DD-r2SCANH with spin-orbit coupling predicts that Hg3CdSn4(BO3)8 in R-3 has a computed energy band gap of 5.0 eV.
r2SCAN predicts that CsV14S4 in P4/mmm has an atomic volume of 16 Å^3/atom.